Simulation summary

[SevenNet-l3i5 (machine-learned potential)] NbMn8Ru3 (space group P3m1), neutral Mn vacancy (site 1 of 4), 36-atom cell, from the pure elements: formation enthalpy = 1.26 eV
[PET-OMat-S (machine-learned potential)] Si7Ge2Sn5 (space group Cm), neutral vacant Ge site (next to 1 Si and 3 Sn), 42-atom cell, chemical potentials of the pure elements: formation enthalpy = 1.32 eV